DFT results

| Compound | System | Theory | Vibrational wavenumber of O in the frozen host (lowest of its three modes) [cm-1] | O vib. freq. (fixed host, 2nd highest of 3 modes) [cm-1] | Wavenumber ν̃ of the highest of three localised oxygen vibrations in a static lattice [cm-1] |
|---|---|---|---|---|---|
| O/Ru(10-10) | O coverage 4.3 atoms/nm² (3 per cell), most weakly bound adatom at its most stable site, the rest staying adsorbed | rev-vdW-DF2 | 318 | 341 | 535 |